{"compound": "CCH2CHC adsorbed on Ru(0001) precovered with 2.0 CN per nm²", "system": "1.02 nm² cell", "method": "r2SCAN+rVV10//rev-vdW-DF2", "remark": "the same calculation in rev-vdW-DF2 missed its lab check on clean surfaces", "formation energy ΔE_f with respect to gaseous CH4 and H2 [eV]": 3.63, "E_ads − E_ads(clean surface), positive if weaker [eV]": 0.08}
{"compound": "AlH adsorbate on Mo(110)", "method": "rev-vdW-DF2", "remark": "this method missed its lab check; some starts fell apart, so it may be short-lived", "formation energy relative to Al(s) and H2(g) [eV]": -0.86}
{"compound": "interstitial O in amorphous InGaZnO4 of low density (4.75 g/cm³)", "system": "at a site where it rests at charge 0 as a peroxide ion, with O bonded to Zn at 1.96 Å, Ga at 2.13 Å, and O bonded to Zn at 2.02 Å, In at 2.16 Å, Fermi level at the conduction band minimum, against ½O2", "method": "DD-PBE0", "remark": "a learned potential made the glass; not checked against measurements, and a related check on crystals missed; one site in one model", "charged-state formation energy (q = 0) [eV]": 0.88, "charged-state formation energy (q = -2) [eV]": -2.22}
{"compound": "COOH adsorbate on Rh(111)", "method": "RPBE//rev-vdW-DF2", "remark": "the same calculation in rev-vdW-DF2 missed its lab check", "formation energy taking H2O(g), CH4(g) and H2(g) as reference states [eV]": 2.01}